Q: What does r2SCAN give for LaAu2GaAl (P4/nmm, tetragonal)?
A: The states at Fermi level with spin-orbit coupling is 0.52 per eV per atom.

Task: estimate the r2SCAN result for YFe3Al9 (C2/m, monoclinic).
Answer: log moment slope with log volume 1.68 and hydrostatic bulk modulus 112 GPa

Task: estimate the r2SCAN result for Ba6YCu3O11 (Cm, monoclinic).
Answer: elastic constant (C11) 94.7 GPa, elastic constant (C12) 68.2 GPa, elastic constant (C13) 54.0 GPa, elastic constant (C22) 137 GPa, elastic constant (C23) 53.3 GPa and elastic constant (C33) 187 GPa

Task: estimate the r2SCAN+rVV10 shifted to the HSE06 gap result for Ac2SnBr8 (C2/m).
Answer: refractive index at 589 nm (at 38° from c) 2.04, refractive index at 589 nm (at 38° from a) 2.17 and refractive index at 589 nm (along b) 2.18

Task: estimate the r2SCAN+rVV10 result for C16H18Br2N2Zn (P21/m, monoclinic).
Answer: field gradient Vzz (Zn) 4.10 ×10²¹ V/m², field gradient's asymmetry (Zn) 0.65, quadrupole coupling size (Zn) 12.1 MHz, highest NQR line (Zn) 3.39 MHz, field gradient Vzz (Br) 24.8 ×10²¹ V/m² and field gradient's asymmetry (Br) 0.09

Task: estimate the r2SCAN+U result for Li2NiCr(PO4)2 (P21/m, monoclinic).
Answer: nearest neighbours (P–O) 1.52 Å, nearest neighbours (Ni–O) 2.02 Å, nearest neighbours (Cr–O) 2.03 Å and nearest neighbours (Li–O) 2.09 Å

Q: What does r2SCAN give for HfO(SO4) (C2/c, monoclinic)?
A: The r2SCAN gap without the coupling is 5.16 eV.

Q: What does r2SCAN give for MgMn3C (P4mm, tetragonal)?
A: The log moment slope with log volume is 0.79 and the hydrostatic bulk modulus is 95.7 GPa.

Task: estimate the r2SCAN result for Mn2Co4GaGe (R-3m, rhombohedral).
Answer: formation energy -0.26 eV/atom

Task: estimate the r2SCAN result for La2Ag2O2TeS (P4mm, tetragonal).
Answer: electrons per atom (filled shells, Ag 4d) 9.9, band centre from the valence band top (filled shells, Ag 4d) -4.12 eV, electrons per atom (filled shells, La 5d) 1.3, band centre from the valence band top (filled shells, La 5d) -3.66 eV, electrons per atom (filled shells, La 4f) 0.2 and band centre from the valence band top (filled shells, La 4f) -2.77 eV

Task: estimate the r2SCAN result for WMoPt3 (C2/m, monoclinic).
Answer: interband ε2 (0.5 eV) 105, interband ε2 (0.75 eV) 83, interband ε2 (1 eV) 64, interband ε2 (1.25 eV) 53, interband ε2 (1.5 eV) 45 and interband ε2 (2 eV) 35

Q: What does r2SCAN give for In5Bi (C2/m, monoclinic)?
A: The electrons per atom (filled shells, Bi 6p) is 3.0 and the band centre from the Fermi level (filled shells, Bi 6p) is -2.77 eV.

Task: estimate the r2SCAN+U result for TlPbCeBr6 (P-31c).
Answer: energy above hull 28 meV/atom and density 4.75 g/cm³

Q: What does r2SCAN+U+rVV10 give for NiCrCl6 (P-31m, trigonal)?
A: The interband ε2 (3 eV) is 1.3 and the interband ε2 (5 eV) is 5.3.

Q: What does r2SCAN give for Mn3RhN antiperovskite?
A: The nearest neighbours (Mn–N) is 1.96 Å and the nearest neighbours (Mn–Rh) is 2.78 Å.

Task: estimate the r2SCAN+rVV10 result for Cs5BrF4 (C2/m, monoclinic).
Answer: nearest neighbours (Cs–F) 2.88 Å and nearest neighbours (Cs–Br) 3.44 Å